Calculations on In$_{2}$Ga$_{3}$P$_{3}$S$_{3}$ [No. 25] with DFT (r2SCAN) yield a stiffness matrix element C$_{44}$ of 30.4 GPa, a stiffness matrix element C$_{55}$ of 44.4 GPa and a stiffness matrix element C$_{66}$ of 10.6 GPa.